Rb₃LuF₆ (I4/mmm, #139) by r²SCAN -> electronic permittivity 1.93